transition-state theory on HSE06-D3(BJ)//r2SCAN+rVV10 gives the reaction O-[C3H9Si]* + Mo(NtBu)2(NMe2)2 → O-Mo(NtBu)2(NMe2)* + [C3H9Si]NMe2 (Mo(NtBu)2(NMe2)2 = bis(tert-butylimido)bis(dimethylamido)molybdenum) at a full inhibitor layer of (dimethylamino)trimethylsilane (bound by SiMe3(NMe2) + H* → SiC3H9* + C2H7N; 2.8 per nm²) on amorphous SiO$_{2}$ surface with an OH density of 4.1 nm⁻² (1.45 nm² cell, gas at 10 Pa) (remark: not checked against measurements; from a constrained structure, not a true saddle; one patch of a glass that a learned potential made; the slab has a lower form; with estimated vibrations) a common logarithm of the net per-site reaction rate in s⁻¹ at 150 °C, competition from other reactions ignored of -31.7, a common logarithm of the net per-site reaction rate in s⁻¹ at 250 °C, competition from other reactions ignored of -27.2 and a common logarithm of the net per-site reaction rate in s⁻¹ at 350 °C, competition from other reactions ignored of -24.1.